Calculations on the (112̄0) surface of AgSbSeTe (P3m1) (6.4 Å film) with PBE yield a calculated minimum direct band gap of 0.393 eV.